First-principles data

antipolar orthorhombic (Pbca) Hf0.5Zr0.5O2 with N on 1.56% of the anion sites and F on 1.56% of the anion sites, stress-free, one quasi-random Hf16Zr16O62NF cell / r2SCAN (remark: not checked against measurements) / energy relative to the polar Pca21 phase -12.7 meV per formula unit
beta-trisilicon tetranitride, Tc-for-Si substitution (TcSi), overall spin moment 2 μB when the defect charge is -5, 1 μB when it is -6 / HSE06 (remark: an unsure charge correction) / mass-weighted displacement ΔQ between the charge states (-5/-6) 1.36 amu^½ Å / largest displacement of an atom between the charge states (-5/-6) 0.09 Å
outward diffusion of N at the Si-terminated C49-TiSi2(021) surface, axes a < c < b, 1.2 N atoms/nm², from its most stable site 2.37 to 4.73 Å deep to that up to 2.37 Å deep / r2SCAN+rVV10 on rescaled rev-vdW-DF2 geometries (remark: not checked against measurements; the real surface would probably be partly covered by its own adatoms) / overall barrier (without zero-point energy) 1.13 eV
3C-SiC [F-43m], N on C's site next to a vacancy of C, 3C polytype, charge -1, Cs symmetry / RPBE at r2SCAN's lattice / mean distance from N to 3 Si neighbours (for the defect's N) 1.807 Å
interstitial Ti in amorphous Ni55W45, starting positions at the largest voids, after relaxation, mean over sites / RPBE on r2SCAN geometries (remark: not checked against measurements; a learned potential made the glass) / solution energy (against bulk Ti) -0.53 eV / solution energy at the easiest hop's saddle (against bulk Ti) 1.95 eV
amorphous InGaZnO4 of low density (5.53 g/cm³), O atom (bonded to 2 In and 2 Zn; 3.59 Å from the defect) at interstitial H (charge +1; as a hydroxyl; nearest metals In at 2.7 Å, In at 2.8 Å, In at 3.0 Å, Ga at 3.2 Å and Ga at 3.3 Å) / HSE06 on r2SCAN geometries (remark: such values missed their lab check; a learned potential made the glass; includes a lasting rearrangement of the glass) / quadrupole coupling C_Q of ¹⁷O -2.12 MHz
V_O–2H complex near the interface of a-SiO2 on a-InGaZnO4, 5.6 Å into the a-SiO2 from interface 1 / r2SCAN (remark: one site in one model; one charge is only metastable; the passivant doesn't stay bonded at the defect; includes a wider rearrangement of the stack; an unsure charge correction; its depth differs with its charge; the same calculation in HSE06 missed its lab check) / transition level above valence band of amorphous InGaZnO4 (+4/+3) 3.35 eV
silicon (100) surface in the 2×1 reconstruction with one hydrogen atom at each end of every dimer, etch step H2O2(g) → H2O (near the surface, with no covalent bond to it) + O (on the site's neighbour Si and the site's own Si), with the surface's Si-Si (the named bond) parted (the first reaction of H2O2 near the Si-Si back bond of (*Si)2(*SiH)Si(OH)), 1.18 nm² supercell / RPBE//r2SCAN+rVV10 (remark: r2SCAN+rVV10 missed its lab check on barriers; a lower path may exist; another bond may react more easily) / activation barrier (from the adsorbed state) 0.93 eV / transition-state energy (relative to the separated reactants) 0.90 eV / reverse barrier 5.21 eV
slab of Ge(111) whose top-layer atoms are each capped with one H, etch step (*Ge)GeH3 → *GeH + GeH2(g) (GeH2 leaving), 1.25 nm² supercell / r2SCAN+rVV10 (remark: this method missed its lab check on desorption) / reaction energy (to the separated products) 2.42 eV
initially bare Pd(100), after adsorbing 3.3 Cl per nm², removal of one surface atom as Pd(g), 1.21 nm² cell / RPBE//r2SCAN+rVV10 (remark: not checked against measurements; an upper bound; its electronic state is in doubt; r2SCAN+rVV10's magnetism here may be an artefact) / removal energy (at the easiest site found, with any ligands taken from the surface) 3.37 eV
surface reaction AlH2Br* → AlHBr* + H* on aluminum-terminated D023-ZrAl3(110) / harmonic transition-state theory on rev-vdW-DF2 (remark: this method missed its lab check on barriers) / log10 of the forward rate constant in s⁻¹ (200 °C) 10.0 / log10 of the forward rate constant in s⁻¹ (300 °C) 10.6 / log10 of the forward rate constant in s⁻¹ (400 °C) 11.1 / log10 of the backward rate constant in s⁻¹ (300 °C, per site at unit coverages) 11.7 / log10 of the reaction probability per collision from the gas (300 °C) 0.0
polar Pca2₁ phase of Hf0.5Zr0.5O2 with 12.5 cat.% Ti, coherent with the (001) plane of the polar phase at 0% biaxial strain, in its own most stable orientation, one SQS supercell (Hf14Zr14Ti4O64) / HSE06 on r2SCAN+rVV10 geometries (remark: not checked against measurements) / highest filled level relative to the polar Pca21 film's (aligned at the anions) 0.00 eV / lowest empty level relative to the polar Pca21 film's (aligned at the anions) 0.00 eV
In-Ga-Zn oxide (amorphous, 3:2:1 metal atomic ratio), O atom (bonded to 3 In and 1 Ga; 3.57 Å from the defect) at interstitial H (charge +1; as a hydroxyl; nearest metals Zn at 2.3 Å, Ga at 2.4 Å, In at 2.6 Å, Ga at 3.0 Å and In at 3.0 Å) / LAK on r2SCAN geometries (remark: such values missed their lab check; a learned potential made the glass) / quadrupole coupling C_Q of ¹⁷O 1.74 MHz
interstitial Sn in amorphous TiO2, charge state +4, EF at midgap, averaged over the lowest-energy site of each cell / PBEsol on r2SCAN geometries (remark: not checked against measurements; a learned potential made the glass) / solution energy (against bulk Sn) -2.88 eV / solution energy (against a free Sn atom) -6.44 eV
cubic zirconium mononitride (ZrN) [Fm-3m, No. 225], Ca diffusing by the vacancy mechanism, substitutional on the Zr site, paired with a Zr vacancy, chemical potentials limited by the elemental phases or spontaneous vacancy formation, competing compounds neglected / r2SCAN (remark: this method missed its lab check; diffusion in real samples may be far faster) / activation energy of diffusion with equilibrium vacancies (Zr-rich) 6.66 eV / activation energy of diffusion with equilibrium vacancies (N-rich) 4.44 eV
gallium(III) nitride (GaN), complex formed by a Ga monovacancy and an In-for-Ga substitution (VGa–InGa), overall spin moment 1 μB when the defect charge is -2, 0 μB when it is -3 / DD-r2SCAN / transition level above valence band (-2/-3) 2.55 eV / transition level below conduction band (-2/-3) 1.14 eV
amorphous In-Zn oxide (In:Zn = 2:1), Zn atom (bonded to 4 O; 3.01 Å from the defect) at interstitial H (charge -1; as H on metal; nearest metals Zn at 1.6 Å, Zn at 2.2 Å, Zn at 2.7 Å, In at 2.8 Å and Zn at 3.0 Å) / r2SCAN (remark: not checked against measurements; a learned potential made the glass; usually not the lowest form at this charge; includes a lasting rearrangement of the glass; without the cell's charged background, about 0.2 eV higher per unit of positive charge; with the core hole its sign may differ) / initial-state Zn 1s binding-energy shift (relative to its element's mean in the defect-free film) -0.03 eV / initial-state Zn 1s binding-energy shift (relative to the same atom without the defect) 0.12 eV
(101)-oriented alpha-cristobalite SiO2 with 4.9 Q3 Si-OH surface sites per nm², band of the symmetric C-H stretch of CH3 bonded to N (6 modes per cell) at the reacting site after the step O-H* + HfCp(NMe2)3 → O-Hf(NMe2)3* + CpH, 1.6 nm² supercell / PBEsol (remark: the product may have lower forms) / mean length of the stretching bonds 1.111 Å
gaseous GaH2(NH3), name: amminedihydridogallium / binary-encounter-Bethe (BEB) theory on G0W0 levels//ωB97X-D3(BJ) (remark: this method missed its lab check) / peak total electron-impact ionization cross section 8.04 Å²
clean (0001) surface of ruthenium, band of the C-C stretch of CH3 bonded to C (one mode per cell) at the reacting site before the step Et* → CH2=CH2* + H* (earlier: Et is adsorbed alone), 1.0 nm² supercell / r2SCAN+rVV10 / mean length of the stretching bonds 1.536 Å / Cartesian force constant between the bond's two atoms (along the bond) 15.5 eV/Å²
non-crystalline In-Zn oxide of metal composition In:Zn = 1:2, O atom (neighbours Zn at 2.00 Å (which has 4 O), In at 2.12 Å (5 O), In at 2.17 Å (5 O), In at 2.42 Å (6 O); 2.68 Å from the defect) at an O vacancy (charge +2; the missing O was bonded to 2 In and 2 Zn; nearest metals Zn at 2.2 Å, Zn at 2.7 Å, In at 2.8 Å, In at 3.0 Å and Zn at 3.1 Å) / r2SCAN (remark: such values missed their lab check; a learned potential made the glass; the sign means little, as η is near 1) / quadrupole coupling C_Q of ¹⁷O 2.67 MHz / field-gradient asymmetry η 0.97
non-polar orthorhombic (Pbcn) HfO2 with Mg on 3.12% of the cation sites and Ta on 6.25% of the cation sites, stress-free, one quasi-random Hf29Ta2MgO64 cell / PBEsol (remark: not checked against measurements) / energy relative to the polar Pca21 phase 50.2 meV per formula unit
bare diamond(100), with symmetric dimers (2×1), etch step NF3(g) → F (on 1 C) + NF2 (near the surface, with no covalent bond to it) (NF3 breaking its N-F bond), 1.01 nm² cell / HSE06-D3(BJ)//r2SCAN+rVV10 (remark: its k-points omit Γ, so the gap may be too wide; r2SCAN+rVV10's magnetism here may be an artefact) / computed gap of the thin slab with its surface states (before the step) 2.64 eV / highest occupied level of the slab (before the step, relative to vacuum) -6.36 eV / lowest unoccupied level of the slab (before the step, relative to vacuum) -3.73 eV / computed gap of the thin slab with its surface states (at the transition state) 2.23 eV
hydroxylated monoclinic ZrO2(-111), with 4.5 bridging OH per nm², C atom (bonded to H and 2 C; one of 3 alike) of intact adsorbed ZrCp(NMe2)3, coverage 0.75 per nm² / r2SCAN ΔSCF on r2SCAN+rVV10 geometries (remark: its lab check passed, but had no case like this; partly dissociated, with a bond stretched by over 18%; a bond of the surface opens) / core-level C 1s binding energy (from the vacuum level of the adsorbate-free surface, calibrated to one measured line) 288.24 eV
zinc-blende ZnSe [F-43m], Sb on Zn's site, charge +1, no free-carrier scattering, 1e20 defects/cm³, 300 K, relaxation-time approximation / r2SCAN + T-matrix and Boltzmann transport (remark: this method missed its lab check on dopants that give free carriers; the defect's scattering is probably a little low) / phonon frequency (below which 50% of the heat is carried) 1.9 THz / phonon mean free path (below which 50% of the heat is carried) 58 nm
Pca2₁ HfO2 with 12.5% Al on cation sites, compensated by vacancies on 3.12% of O sites, (111) layer under equibiaxial strain of 0%, one Hf28Al4O62 special quasi-random cell, domain-wall-free switching with interchange of spacer and polar sublayers / r2SCAN+rVV10 (remark: this method missed its lab check; a more distorted form of the stress-free polar phase is lower; another path to the same state is lower; real films switch at far lower fields) / intrinsic coercive field from the path's steepest slope (forward) 8.0 MV/cm / intrinsic coercive field from the path's steepest slope (backward) 10.9 MV/cm
non-crystalline WO3, reaction W-O + H2O → W-OH + H-O of one molecule with one W-O bond, for one 1.76 Å W–O bond chosen for its low-energy transition state, attacked W coordinated by 5 O, leaving O by 2 W, W–O–W angle 126° / PBE0-D3(BJ) on r2SCAN+rVV10 geometries (remark: a learned potential made the glass; its cells are open ones, with large voids) / computed gap of the cell at Γ (before the molecule comes) 4.34 eV / computed gap of the cell at Γ (with the molecule beside it, before it reacts) 4.24 eV / computed gap of the cell at Γ (at the transition state) 4.38 eV / computed gap of the cell at Γ (in the product) 4.36 eV
O/Al(110) at a coverage of 2.2 atoms/nm², recoil ejection of Al from the surface, Al kicked along the outward surface normal with 8.335 eV, bonded by 6 Al-Al and 2 Al-O bonds, 1.29 Å beneath the topmost atom, 0.90 nm² supercell, T = 0 K, single trajectory / r2SCAN molecular dynamics / force pulling the Al back (at 71.41 fs) 0.72 eV/Å / force pulling the Al back (at 83.03 fs) 1.13 eV/Å / force pulling the Al back (at 99.32 fs) 1.65 eV/Å / force pulling the Al back (at 119.92 fs) 0.52 eV/Å / force pulling the Al back (at 149.8 fs) 0.47 eV/Å
one H substituting for O in amorphous In-Si-Zn oxide (In:Si:Zn = 3:1:2), mean over sites, Fermi level at the conduction band minimum, against ½O2 and ½H2 / HISS (remark: a learned potential made the glass; not checked against measurements; some of its traps are shallow in r2SCAN, and may ionise in a larger cell; at some sites another trap is over 1 eV lower) / formation energy (charge -1) 4.18 eV
amorphous In2O3 (a-In2O3), In atom (bonded to 6 O at 2.09 to 2.23 Å), defect-free, melt-quenched sample 5 / HSE06 on r2SCAN geometries (remark: such values missed their lab check, which had only other elements; a learned potential made the glass) / quadrupole coupling C_Q of ¹¹⁵In -148 MHz
S vacancy near the interface of amorphous HfO2 on monolayer MoS2, 1.5 Å into the monolayer MoS2 from interface 2, total charge 0, reaction: the S vacancy + H2 → 2 H on its cations / r2SCAN+rVV10 (remark: one path at one site in one model; a lower spin state wasn't relaxed; not checked against measurements) / forward barrier 0.69 eV / reverse barrier 0.94 eV
CH2CCHCHCHCHCC* dissociating to CCHCHCHCHCC* + CH2* on Al/Cu-terminated θ-CuAl2 (101) / optB88-vdW//rev-vdW-DF2 (remark: not checked against measurements) / reaction energy (each species adsorbed separately) 0.58 eV